DFT results

Task: estimate the transition-state theory on r2SCAN+rVV10 (no better than guessing on published processes) result for the initial uptake of bis(ethylcyclopentadienyl)ruthenium after the inhibitor 1,2,4-triazole (100 Pa; a full layer wherever it stays) on bare Ru(0001) versus amorphous Si3N4 with 4.3 NH2 and 4.3 NH per nm² (precursor at 10 Pa) (remark: this method missed its lab check on sticking probabilities; first steps on ideal surfaces, not a film's selectivity; one patch of a glass that a learned potential made; the slab has a lower form; this approach missed its lab check on selectivity; uptake on Ru(0001) is rough; uptake on Si3N4 is rough).
Answer: base-10 logarithm of the uptake rate on Ru(0001) relative to Si$_{3}$N$_{4}$ at 150 °C 20.0, base-10 logarithm of the uptake rate on Ru(0001) relative to Si$_{3}$N$_{4}$ at 250 °C 16.2 and base-10 logarithm of the uptake rate on Ru(0001) relative to Si$_{3}$N$_{4}$ at 350 °C 13.6